Simulation summary

Within r²SCAN+U, monoclinic Mg₂(CO₃)F₂ [C2/c, No. 15] is found to have a volume per atom of 10 Å³ per atom.